DFT results

Compound  Symmetry  Case  Functional  Remark  Substitution energy [eV]
MgTiCu4In2  P4/mmm  Pt atom occupying a Cu lattice site, 1-in-16 replacement  PET-OMat-S (machine-learned potential)  -  -1.31
Zr3RuRh2  P-3m1  Hf atom occupying a Zr lattice site (next to 5 Rh and 3 Ru), 1-in-18 replacement  r2SCAN  -  -0.18
Ti4RuNi3Si4  Pm  Sb atom occupying a Si lattice site (site 4 of 4), 1-in-8 replacement  r2SCAN  -  1.17
NaCoNi2O6  C2/m  Cl substituting for O (site 1 of 2), 1 in 30  r2SCAN  doubtful: the cell isn't fully relaxed  1.17
In5P2AsSb2  I-4m2  Sn substituting for In (next to 2 P and 2 Sb), 1 in 25  BLYP  doubtful: it includes the strain energy of another functional's geometry  0.50
SrYZn2Ga2  C2/m  Ta atom occupying a Sr lattice site, 1-in-4 replacement  PBEsol  -  2.98
Nb5Ga4  P63/mcm  In atom occupying a Ga lattice site (9-fold site), 1-in-16 replacement  r2SCAN  -  1.01
Ba5Al5Sn  P-6m2  Hg substituting for Al (4-fold site), 1 in 20  HSE06  -  -0.16